crystal  symmetry  functional  ΔH_mix from the R-3m end members Ge and As [meV per atom]
GeAs2 (germanium diarsenide)  C2/m, No. 12  PET-OMat-S (machine-learned potential)  -37.81